First-principles data

H-terminated AlN(0001) apart from the reaction site, reaction H2(g) + C2H5* → H* + C2H6(g) (exchange with a surface group; the molecule's H atom bonds to the surface group's C atom, and the rest of the molecule stays on the surface) at a surface Al atom, 0.75 ML H coverage, H on an adjacent Al, 1.00 nm² surface cell by r²SCAN+rVV10 (remark: not checked against measurements) -> adsorption energy of the reactant before it reacts (negative values mean binding) -0.39 eV, reaction energy from separated reactants to separated products 0.15 eV, reaction energy to the adsorbed product state, referenced to the separated reactants, before desorption -0.17 eV, energy cost of desorbing the gaseous product from the surface 0.32 eV
a-InGaZnO$_{4}$ model prepared by cooling at 270 K/ps, O atom (bonded to 2 In, 1 Ga and 1 Zn; 2.46 Å from the defect) at an O vacancy holding one H (charge -1; as H on metal; the missing O was bonded to 2 In and 2 Zn; nearest metals Zn at 1.7 Å, Zn at 1.9 Å, In at 2.7 Å, In at 2.7 Å and Ga at 3.2 Å) by r2SCAN meta-GGA (remark: not checked against measurements; a learned potential made the glass; metals trap two of the electrons, and in HSE06 such forms are almost never as stable as charge +1; includes a lasting rearrangement of the glass; without the cell's charged background, about 0.2 eV higher per unit of positive charge; with the core hole its sign may differ) -> O 1s binding energy shift in the initial-state approximation, relative to the O mean in the pristine film -0.05 eV, O 1s BE shift (initial state only, same atom, defective minus pristine) 0.21 eV
SiH$_{4}$ adsorbed on the Mo(110) surface precovered with 4.5 × 10^14 N(CH$_{3}$)$_{2}$/cm², 1.12 nm² surface supercell by RPBE//rev-vdW-DF2 (remark: the same calculation in rev-vdW-DF2 missed its lab check on clean surfaces; the layer rearranges into a higher form than its reference, and a lower one may exist; an adsorbed state may be short-lived; it may split as it lands) -> energy of adsorption (negative = exothermic) -0.10 eV, change in adsorption energy relative to the clean surface (positive = weaker binding) 1.72 eV
CoSi$_{2}$ (space group #225), isolated 0.31 nm thick (111) slab, 3-atomic-layer slab, Si-terminated on both sides, unrelaxed spacing of 0.77 Å to the subsurface Co layer by PBEsol on rescaled r²SCAN geometries -> DOS at E$_{F}$ 0.410 states/(eV atom)
(0001) twin in TaN (WC prototype) by GGA-PBEsol (remark: not checked against measurements; may not be converged) -> work of separation (W$_{sep}$) 8.04 J m-2
Si-terminated TiSi(210) (lattice constants b < c < a) with adsorbed SiI$_{2}$CH$_{3}$ by optB88-vdW//rev-vdW-DF2 (remark: the same calculation in rev-vdW-DF2 missed its lab check; some starts fell apart, so it may be short-lived) -> formation energy relative to CH$_{4}$(g), SiH$_{4}$(g), HI(g) and H$_{2}$(g) -3.24 eV
monoclinic ZrO2 (space group P21/c), vanadium (V, which isn't a vacancy) on Zr's site, with the pure elements as reservoirs by r²SCAN with HSE06 band edges (remark: not checked against measurements) -> formation energy ΔE$_{f}$ with the Fermi level at the center of the bandgap 4.28 eV, lowest-formation-energy charge state at midgap 0.00 e
rutile modification of TiO$_{2}$, (111) film strained 25% of the way to the lattice of RhO2, space group Cmmm, the ideal rutile cell's axes a ≤ b, single domain at 0 K and fixed strain by DFT-LDA (remark: the same calculation in r2SCAN+rVV10 missed its lab check; undoped rutile TiO2 comes out much too soft) -> large-signal ε$_{r}$ (E ⊥ film plane, ±1 MV/cm) 226, induced out-of-plane polarisation at a field of 1 MV/cm 19.94 μC cm⁻², stored energy density at an out-of-plane field of 1 MV/cm 8.79 J/cm³
the gas-phase dissociative electron attachment e⁻ + TeO2Cl → TeOCl⁻ + O by CCSD(T)//ωB97X-D3(BJ) (remark: not checked against measurements; a ground state's spin is unsure) -> thermochemical threshold E$_{th}$(0 K) 0.11 eV
gas-phase dissociative electron attachment e⁻ + InCl(NEt2) → In(NEt2) + Cl⁻ by B2GP-PLYP-D3(BJ)//ωB97X-D3(BJ) (remark: not checked against measurements) -> thermochemical threshold E$_{th}$(0 K) -1.15 eV
bare Ru(0001), reaction TaCl5 → TaCl4* + Cl* at a full inhibitor layer of aniline (bound by aniline → C6H6N* + ½ H2; 1.9 per nm²), 1.57 nm² cell by optB88-vdW//r²SCAN+rVV10 (remark: not checked against measurements; a higher saddle may lie on the way; the inhibitors move aside, over an unknown barrier) -> transition-state energy referenced to the reactants at infinite separation -2.25 eV, surface reaction barrier starting from the adsorbed state 0.11 eV, change in transition-state energy on inhibition, inhibited minus uninhibited, most favourable site on each surface 0.97 eV
scission of surface-bound CH$_{3}$C into surface-bound CH$_{3}$ and a carbon adatom on Ni(111) by RPBE//rev-vdW-DF2 (remark: not checked against measurements) -> reaction energy relative to isolated adsorbed species, without coadsorbate interactions 1.31 eV
a-HfO$_{2}$ with a surface OH coverage of 6.7 per nm², reaction [C2H5O]* + HfI4 → I* + [C2H5O]HfI3 at a full inhibitor layer of ethanol (bound by EtOH + OH* → C2H5O* + H2O; 5.9 per nm²), A = 1.19 nm², P = 10 Pa by transition-state theory on HSE06-D3(BJ)//r²SCAN+rVV10 (remark: not checked against measurements; from a constrained structure, not a true saddle; in the adsorbed product the ligand only bridges to the surface; one patch of a glass that a learned potential made; the products lie above the transition state; with estimated vibrations) -> log10 of the reverse rate constant in s⁻¹ at 250 °C 10.5
interstitial H near the interface of pseudomorphic Al0.5Ga0.5N on GaN(0001), 2.4 Å into the Al0.5Ga0.5N from interface 1, the Ga face, (0001), of GaN against Al0.5Ga0.5N, bonded to 1 N at charge +1, bonded to 2 Al + 1 Ga at charge -1 by HSE06 hybrid DFT (remark: one site in one model; shallow levels aren't counted; its depth differs with its charge) -> q(E$_{F}$ = E$_{VBM}$), GaN 1 e, q (E$_{F}$ at GaN CBM) -1 e
isolated Sr⁰–La⁰ atom pair, classical trajectories on the repulsive branch of the lowest potential curve found, La impinging on stationary Sr, laboratory impact energy by scalar-relativistic r²SCAN (remark: not checked against measurements) -> nuclear stopping cross section per target atom at a projectile energy of 259 eV 715 eV Å², nuclear stopping cross section per target atom at a projectile energy of 776 eV 1310 eV Å², nuclear stopping cross section per target atom at a projectile energy of 2585 eV 2330 eV Å², nuclear stopping cross section per target atom at a projectile energy of 7756 eV 3720 eV Å²
Pca2_1 Hf$_{0.5}$Zr$_{0.5}$O$_{2}$:W with 12.5% W and 6.25% charge-compensating vacancies, both on the cation sublattice, cell and ions relaxed to zero stress, single Zr$_{14}$Hf$_{12}$W$_{4}$O$_{64}$ SQS cell, single-domain state, 1 along the long axis, 3 along P measured from the fluorite phase by HSE06 hybrid DFT (remark: not checked against measurements; the polar phase is strongly distorted; uncertain, as one strain is very soft; functionals disagree widely) -> piezoelectric coefficient d$_{33}$ -11.3 pm/V
the gas-phase dissociation SeH(NCO) → SeH + NCO by r²SCAN-D4//ωB97X-D3(BJ) (remark: not checked against measurements) -> bond dissociation energy (BDE) at 0 K 2.41 eV
porous OSG low-k dielectric (SiCOH) with Si:CH3 = 3:2 (represented by Si$_{27}$C$_{18}$O$_{45}$H$_{54}$), one NH3 molecule, at one supercell's bottleneck, with a closest H–O contact of 2.36 Å and its centre 2.69 Å from the nearest atom of the empty host by transition-state theory on r²SCAN+rVV10 (remark: not checked against measurements; the glass is a bond-switching model; the top is approximate, as no saddle converged; uncertain by an order of magnitude or more; a real film may be far more permeable) -> base-10 logarithm of the gas permeability of that cell in mol/(m·s·Pa) at 25 °C in the dilute limit -9.9, base-10 logarithm of the gas permeability of that cell in mol/(m·s·Pa) at 200 °C in the dilute limit -11.2, base-10 logarithm of the gas permeability of that cell in mol/(m·s·Pa) at 400 °C in the dilute limit -11.7
clean NiAl(110) surface, Si atom (in Cl2HSi; bonded to H and 2 Cl, and to Ni of the surface) of reacted SiHCl3 (split into Cl2HSi (on Ni) and Cl (on Al and Ni)), surface concentration Γ = 1.08 nm⁻² by PBEsol ΔSCF on r²SCAN+rVV10 geometries (remark: its lab check passed, but had no case like this; other products may be lower) -> Si 2p3/2 BE (vs. E$_{F}$, one-point calibration to experiment) 100.99 eV
gas-phase dissociative electron attachment e⁻ + AsEt2 → AsEt + C2H5⁻ by r²SCAN-D4//ωB97X-D3(BJ) (remark: not checked against measurements) -> thermochemical threshold E$_{th}$(0 K) 2.70 eV
gaseous AlCl(NEtMe), name: chloro(ethylmethylamido)aluminium by binary-encounter-Bethe (BEB) theory on Hartree-Fock orbitals with an ωB97M-V threshold (remark: not checked against measurements) -> peak total electron-impact ionisation cross-section 16.3 Å², peak position of the electron-impact ionization cross section 70 eV
isolated In⁰–Tl⁰ atom pair, lowest state identified, atoms colliding head-on, vs. initial relative kinetic energy by scalar-relativistic r²SCAN (remark: not checked against measurements; lacks spin-orbit coupling, which matters here) -> minimum internuclear distance at a collision energy of 1 eV 2.167 angstrom, minimum internuclear distance at a collision energy of 3 eV 2.031 angstrom, minimum internuclear distance at a collision energy of 10 eV 1.807 angstrom, minimum internuclear distance at a collision energy of 30 eV 1.563 angstrom, minimum internuclear distance at a collision energy of 100 eV 1.285 angstrom
4H-SiC (space group #186), Fe on the C site, 2a site, 4-fold coordinated by Si, average neighbour distance 1.89 Å, with elemental reservoirs by HSE06 hybrid DFT (remark: a hybrid suits this metal reservoir poorly; not checked against measurements) -> formation energy at the VBM for charge state -2 11.91 eV
bare W(110), ordered monolayer of the thiol C11H24OS (R-SH → RS* + ½ H2, R = 11-hydroxyundecyl), 4.72 molecules per nm², 1 per cell by optB88-vdW on rev-vdW-DF2 geometries (remark: not checked against measurements) -> energy change per molecule on reaction of the gas with the uncoated surface (negative if energy is released) -3.61 eV
the gas-phase dissociation SiCpCl2⁻ → SiCl2⁻ + Cp by ωB97M-V//ωB97X-D3(BJ) (remark: not checked against measurements) -> ΔE$_{diss}$(0 K) 2.77 eV
bond scission in adsorbed CO$_{2}$ yielding CO* + O* on the Ni/Si termination of NiSi(010) (Miller indices for b < a < c) by rev-vdW-DF2 (remark: this method missed its lab check) -> activation barrier relative to the adsorbed reactant 0.53 eV, E$_{a}$,app (from the gas-phase reactant) -0.49 eV
one Al adatom on freestanding perfect 1H-WSe$_{2}$ monolayer with the in-plane lattice expanded by 2% biaxially by HSE06+rVV10 on r²SCAN+rVV10 geometries (remark: not checked against measurements; the saddle is unconfirmed) -> activation energy for penetration of the sheet from the site where it lands 1.75 eV
adsorbed WOCl$_{4}$ on bare Cu(111), intact molecule, surface coverage 1.14 nm^-2 by r²SCAN+rVV10 (remark: partly dissociated, with a bond stretched by over 18%) -> distortion energy of the surface on adsorption 0.13 eV, deformation energy of the adsorbate 2.62 eV, adsorbate-surface interaction energy relative to the deformed fragments -5.04 eV, nonlocal dispersion contribution to the adsorption energy -0.74 eV, zero-point energy change upon adsorption (ΔZPE) -0.01 eV, ω$_{max}$ of the adsorbate (harmonic) 930 cm⁻¹
gaseous WBr5⁺, singlet, cation of: tungsten pentabromide by ωB97X-D3(BJ) -> Hirshfeld charge on W 0.50 e, least positive Hirshfeld partial charge among the bromine atoms 0.07 e, highest Hirshfeld charge on any Br atom 0.12 e
(111) face of TiN with a full O adlayer, one-third H-capped, occupying the positions of the missing next N layer, N atom (in C8H27MoN4; bonded to H, 2 C and Mo; donating 2 H bonds to O; one of 3 alike) of reacted Mo(NMe2)4 (turned into C8H27MoN4 (with H3 from the slab, on O)), surface concentration Γ = 1.08 nm⁻² by r²SCAN+rVV10 (remark: an idealized termination; other products may be lower) -> d_N-H 1.02 angstrom, length of the shortest nitrogen–carbon bond 1.47 angstrom, longest N–C bond 1.48 angstrom, d_N-Mo 2.28 angstrom, shortest H···O distance as hydrogen-bond donor 2.00 angstrom, z coordinate relative to the highest non-hydrogen atom of the slab without adsorbate 2.3 angstrom
(001) slab in vacuum with 2 cation layers cleaved from bulk α-PbO$_{2}$-type TiO$_{2}$ (space group Pbcn), Miller indices referred to a 4.5 × 5.5 × 4.9 Å cell, clean surface by r²SCAN+rVV10 (remark: not checked against measurements; the film left that phase as it relaxed, and what it became depends on the search) -> surface excess energy per unit area relative to the parent crystal, averaged over both sides 1.346 J m-2, magnitude of the vacuum-level offset between the two faces 0.00 eV
amorphous MgSiO3, reaction Mg-O + H2O → Mg-OH + H-O of one molecule with one Mg-O bond, at one 1.91 Å bond picked for a low transition state, with the attacked Mg bonded to 5 O, and the leaving O to 1 Si and 2 Mg at angles of 88° and 170° to the bond by r²SCAN+rVV10 (remark: a learned potential made the glass; other bonds change too; the attacked bond doesn't fully break) -> ZPE(TS) − ZPE(free gas) − ZPE(empty glass) 0.08 eV, ZPVE contribution to the reaction energy ΔE$_{r}$ (w.r.t. the gas-phase reactant and guest-free glass) 0.09 eV